When CaAu12In6 in R-3 is calculated with r2SCAN, the closest Au–In contact distance is 2.74 Å and the closest Ca–Au contact distance is 2.99 Å. When Ga1 Mn1 Rh1 Ta1 in F-43m, No. 216 is calculated with r2SCAN, the heat of formation is -0.4 eV/atom.